Simulation summary

Crystal & Symmetry & Case & Theory & Remark & Result \\
\hline
silicon diphosphide & Pa-3, #205 & in the GeP2 lattice & HSEsol & - & average DOS within approximately ±0.4 eV of the Fermi level 0.107 states/eV per atom \\
VWMoPd & P4/nmm, #129 & - & r2SCAN+SOC & - & average DOS within approximately ±0.4 eV of the Fermi level 0.683 states/eV per atom \\
AgRu2Al3In & Amm2, #38 & biaxially strained by +3.6% in the (001) plane & DFT (r2SCAN) & - & average DOS within approximately ±0.4 eV of the Fermi level 0.399 states/eV per atom; total energy per atom referenced to zero strain 22.16 meV/atom; mean in-plane stress (negative in compression) 6.468 GPa \\
MnPt7 & R-3m & - & DFT (PBEsol) & doubtful & average DOS within approximately ±0.4 eV of the Fermi level 1.050 states/eV per atom \\
Pd8Ge2Bi & C2/m & - & DFT (PBEsol) & - & average DOS within approximately ±0.4 eV of the Fermi level 0.421 states/eV per atom \\
Au4In3Sb & Fmmm, #69 & - & DFT-LDA & - & average DOS within approximately ±0.4 eV of the Fermi level 0.397 states/eV per atom \\
CaTaNbRu3 & I4/mmm, #139 & - & DFT (r2SCAN) & - & average DOS within approximately ±0.4 eV of the Fermi level 0.530 states/eV per atom \\
La4CoPdSn8 & Cm & - & DFT (PBEsol) & - & average DOS within approximately ±0.4 eV of the Fermi level 0.574 states/eV per atom \\
FeZn2 & I4/mmm, #139 & 120° spiral spin structure & DFT (PBEsol) & - & average DOS within approximately ±0.4 eV of the Fermi level 0.794 states/eV per atom; highest spin moment of any atom 2.197 μB; total energy with respect to the ferromagnetically initialised state 253.5 meV per Fe atom \\
Co15AgSn4 & P4/mmm & - & DFT (PBEsol) & - & average DOS within approximately ±0.4 eV of the Fermi level 1.521 states/eV per atom; spin polarisation in the vicinity of the Fermi level -69.83 %; polycrystalline shear modulus in the Voigt-Reuss-Hill approximation 70.90 GPa; Hill-averaged Young's modulus 189.9 GPa; elastic constant C11 253.1 GPa; elastic constant C12 170.3 GPa \\
IrCr2SbO8 & Cmmm & on the lattice of IrCr2BiO8 & DFT (r2SCAN) & doubtful & average DOS within approximately ±0.4 eV of the Fermi level 0.204 states/eV per atom; spin polarisation in the vicinity of the Fermi level 81.26 %; highest spin moment of any atom 2.716 μB \\
Sc3RhCo2 & I4/mmm, #139 & I4/mmm chemical order, 67% hetero-pairs & rMS-RPBEl & doubtful: the cells may be in different spin or electronic states, so their differences needn't come from the stated change & average DOS within approximately ±0.4 eV of the Fermi level 0.407 states/eV per atom \\
Ir3WO8 & Immm, #71 & - & TM & - & average DOS within approximately ±0.4 eV of the Fermi level 0.431 states/eV per atom; spin polarisation in the vicinity of the Fermi level 0.03 %; highest spin moment of any atom 0.160 μB \\
Sn2GeTeSe3 & P1, #1 & P1 chemical order, 46% hetero-pairs & BEEF-vdW & - & average DOS within approximately ±0.4 eV of the Fermi level 0.355 states/eV per atom \\
Co5NiSe8 & F-43m, #216 & - & DFT (PBEsol) & - & average DOS within approximately ±0.4 eV of the Fermi level 0.619 states/eV per atom \\
TaPtSe4 & P-3m1, #164 & P-3m1 chemical order, 0% hetero-pairs & vdW-DF2 & - & average DOS within approximately ±0.4 eV of the Fermi level 0.329 states/eV per atom \\
Co2ZnGa & I4/mmm, #139 & - & HISS & - & average DOS within approximately ±0.4 eV of the Fermi level 0.189 states/eV per atom; highest spin moment of any atom 1.749 μB \\
Sn4Zn4Se7Te & P3m1 & on the lattice of Hg4Zn4Se7Te & DFT (PBEsol) & - & average DOS within approximately ±0.4 eV of the Fermi level 0.187 states/eV per atom \\
MgIn3 & Pm-3m & - & hybrid DFT (HSE06) & - & average DOS within approximately ±0.4 eV of the Fermi level 0.347 states/eV per atom \\
PdTi7Ge4 & P-3m1, #164 & - & hybrid DFT (HSE06) & - & average DOS within approximately ±0.4 eV of the Fermi level 0.468 states/eV per atom \\
Ga5Sb3N5As3 & Pm, #6 & - & DFT (PBEsol) & - & average DOS within approximately ±0.4 eV of the Fermi level 0.238 states/eV per atom \\
silver gallium telluride & Amm2, #38 & under uniaxial strain of -0.8% in the [010] direction & DFT (PBEsol) & - & average DOS within approximately ±0.4 eV of the Fermi level 0.264 states/eV per atom; total energy per atom referenced to zero strain 0.187 meV/atom; uniaxial stress (tension positive) -0.266 GPa \\
Sc3Hf2TaCo6 & Cmmm, #65 & - & r2SCAN+rVV10 & - & average DOS within approximately ±0.4 eV of the Fermi level 0.404 states/eV per atom; spin polarisation in the vicinity of the Fermi level 64.15 %; highest spin moment of any atom 1.258 μB \\
ZrMoSi2C4 & P3m1, #156 & P3m1 chemical order, 30% hetero-pairs & DFT (r2SCAN) & doubtful: the average over energy may be far from the value at the Fermi level itself, and can even change the other way & average DOS within approximately ±0.4 eV of the Fermi level 0.326 states/eV per atom \\
Y2SbTe & P4/mmm & - & DFT (PBEsol) & - & average DOS within approximately ±0.4 eV of the Fermi level 0.380 states/eV per atom; energy per atom referenced to the R-3m atomic arrangement 2.337 meV/atom \\
Ti3Mo13 & Amm2, #38 & - & optB88-vdW & - & average DOS within approximately ±0.4 eV of the Fermi level 0.676 states/eV per atom \\
TiNiAl6 & C2, #5 & under uniaxial strain of -2.4% in the [100] direction & DFT (r2SCAN) & - & average DOS within approximately ±0.4 eV of the Fermi level 0.372 states/eV per atom; total energy per atom referenced to zero strain 4.671 meV/atom; uniaxial stress (tension positive) -4.338 GPa \\
Ti2Nb2WRu3 & I4mm, #107 & - & hybrid DFT (HSE06) & - & average DOS within approximately ±0.4 eV of the Fermi level 0.331 states/eV per atom \\
Fe5Pb & P4/mmm, #123 & moments aligned ferromagnetically & DFT (r2SCAN) & - & average DOS within approximately ±0.4 eV of the Fermi level 0.681 states/eV per atom; spin polarisation in the vicinity of the Fermi level -55.29 %; highest spin moment of any atom 2.870 μB \\
palladium diselenide & C2/m, #12 & - & BEEF-vdW & - & average DOS within approximately ±0.4 eV of the Fermi level 0.405 states/eV per atom \\
La2AsSe & P4/mmm, #123 & - & DFT-LDA & - & average DOS within approximately ±0.4 eV of the Fermi level 0.435 states/eV per atom \\
Ti4Pt2In5 & P2/m, #10 & in the Hf4Pt2In5 lattice & MS0 & - & average DOS within approximately ±0.4 eV of the Fermi level 0.744 states/eV per atom \\